Calculations on Ga vacancy (V_Ga) near the heterojunction of pseudomorphic Al₀.₅Ga₀.₅N with GaN(0001) (1.0 Å into the Al0.5Ga0.5N from interface 2, the N face, (000-1), of GaN against Al0.5Ga0.5N, at a site bonded to 4 N, Fermi level at the VBM of GaN, against α-Ga) with HSE (remark: one site in one model; the defect moves or rebonds away from this site; a hybrid's energy for a metal is a doubtful reference; not checked against measurements) yield a formation energy of the defect with charge q = +4 of 6.04 eV, a formation energy of the defect with charge q = +3 of 6.00 eV and a formation energy of the defect with charge q = +2 of 6.95 eV. With r²SCAN, we obtain for a fluorine interstitial defect paired with indium replacing gallium in wurtzite gallium mononitride (charge -1, Cs symmetry, local vibrational mode: the 6th highest of 7 found about its light atoms, in a phonon gap) (remark: its lab check passed, but had no case like this; further local modes may be missing) a harmonic wavenumber ν̃ of 395 cm⁻¹. With HSE06 ΔSCF, we obtain for an N atom (bonded to 4 Ga at 1.86 to 1.99 Å; 3.1 Å from the defect's centre; 1.4 Å into the GaN from the interface at the Ga face (0001) of GaN) at an N vacancy (charge +3; 3.9 Å into the GaN from the interface at the Ga face (0001) of GaN) in a stack of SiO₂/GaN stack with interfaces on the polar GaN faces (remark: atoms' shifts narrowly missed their lab check; one small model of the interface; an unsure alignment) a N 1s binding energy shift with respect to the same atom without the defect of 1.55 eV. Calculations on the reaction Zr-O + HBr → Zr-Br + H-O of one molecule with one Zr-O bond in a-Zr₂Al₂O₇ (bond length 2.19 Å (representative site), attacked Zr bonded to 7 O, leaving O bonded to 1 Al and 3 Zr, angles to the bond 101°, 105° and 114°, precursor state with the molecule alongside) with r2SCAN+rVV10 (remark: a learned potential made the glass; other bonds change too) yield a QTAIM charge of the attacked Zr center of 2.58 e, an AIM charge on the departing oxygen atom of -1.46 e, a Bader charge q of the Br from the incoming molecule of -0.13 e and a Bader charge q(H) of the transferred atom of 0.01 e. With r2SCAN on HSE06 geometries, we obtain for a phosphorus vacancy paired with silicon replacing gallium in zinc-blende gallium monophosphide (space group F4̄3m) (charge -1, spin 1/2, about C1 symmetry, nucleus: Ga with 3 P at 2.39 to 2.41 Å, with the most spin) (remark: a lower, rearranged state exists) a net unpaired spin inside the atomic Voronoi polyhedron of 0.386 electrons. With GGA-PBEsol, we obtain for the band of the symmetric C-H stretch of CH3 bonded to O (2 modes per cell) at the reacting site after the step N-H* + Si(nPr)(OMe)3 → N-Si(nPr)(OMe)2* + MeOH on β-Si₃N₄(0001) with 6.0 NH₂/nm² and 6.0 NH/nm² (1.5 nm² surface cell) (remark: the product may have lower forms) an average length of the stretching bonds of 1.107 angstrom. Calculations on an O atom (neighbours Ga at 1.89 Å (which has 6 O), In at 2.23 Å (6 O), In at 2.26 Å (6 O), In at 2.28 Å (4 O); 3.51 Å from the defect) at an O vacancy (charge 0; the missing O was bonded to 2 In and 2 Ga; nearest metals In at 1.7 Å, Ga at 1.7 Å, In at 2.1 Å, Ga at 2.9 Å and Ga at 3.6 Å) in amorphous In-Ga oxide (In:Ga = 2:1) with r²SCAN (remark: such values missed their lab check; a learned potential made the glass; includes a lasting rearrangement of the glass; the sign means little, as η is near 1) yield a ¹⁷O NMR quadrupolar coupling parameter C_Q of -1.84 MHz and an EFG tensor asymmetry of 0.95. Calculations on a nitrogen-on-boron antisite paired with aluminum replacing boron in h-boron nitride (space group P6₃/mmc) (at the measured lattice, charge -1, spin 1/2, about C1 symmetry, nucleus: N with 3 N at 1.42 to 1.48 Å, part of the defect, 4.41 Å from the atom with the most spin) with HSE (remark: this charge is never the stable one; a lower, rearranged state exists) yield a ¹⁴N Fermi contact hyperfine constant of 1.19 MHz, a ¹⁴N dipolar HFCC A_dip (A∥ = A_iso + 2A_dip) of 0.07 MHz, a ¹⁴N quadrupole coupling constant e²qQ/h of -8.14 MHz, an asymmetry parameter of the electric-field-gradient (EFG) tensor of 0.12 and a net unpaired spin inside the atomic Voronoi polyhedron of 0.000 electrons.